Calculated properties

- GaB4P4Sb (I-4), neutral Ga-on-Sb antisite, 40-atom cell, from the pure elements: PET-OMat-S (machine-learned potential) formation energy 0.8 eV
- RhZn2Al6 (P-62m), (10-10) slab, 12.3 Å thick film: r²SCAN+D3(BJ)-ATM γ_surf 1.1 J m-2
- InAl3N3P (Pm), neutral phosphorus vacancy, supercell of 32 atoms: HSE computed widest band gap in the vicinity of the Fermi level 1.791 eV, computed HOMO-LUMO gap 0.000 eV
- BaNiAuP (P4/nmm), (100) slab, 7.7 Å thick film: HSE density of states within about 0.2 eV of the Fermi energy 0.481 states/eV per atom
- CsCl-type LaTl (Pm-3m), neutral La vacancy, 32-atom cell: vdW-DF3-opt2 density of states within about 0.4 eV of the Fermi energy 0.906 states/eV per atom
- ordered Sn0.5Ge0.25Si0.25 (Pm): LDA density of states within about 0.2 eV of the Fermi energy 0.079 states/eV per atom
- Y8PtSe3S4 (R-3m), neutral selenium on the sulfur site (site 1 of 2), supercell of 64 atoms: r²SCAN density of states within about 0.4 eV of the Fermi energy 0.454 states/eV per atom
- Eu (P63/mmc): MS-PBEl density of states within about 0.2 eV of the Fermi energy 1.914 states/eV per atom, average band velocity magnitude at EF 2.452 10⁵ m/s, spin polarisation of the electronic states near the Fermi level 44.88 %, largest local spin magnetic moment μ_spin 6.892 μB [experiment: Eu (bcc, Im-3m): ordered moment 5.9 μB (for Eu, neutron diffraction)]
- Co2Sb2TeS (P21): OFR2 (remark: doubtful: it includes the strain energy of another functional's geometry) ΔE_mix vs. P21/c CoSbS and P21/c CoSbTe 63.74 meV/atom
- HfAuAg (I4mm), neutral Hf vacancy, 27-atom cell: GGA-PBEsol density of states within about 0.4 eV of the Fermi energy 0.396 states/eV per atom
- Li2CaGe (Fm-3m): r²SCAN+SOC computed HOMO-LUMO gap 0.073 eV
- MgCoNi2C (P4/mmm), neutral cobalt on the nickel site, supercell of 30 atoms: r²SCAN average outward displacement of the defect's nearest neighbors -0.013 Å, largest host-atom relaxation distance 0.026 Å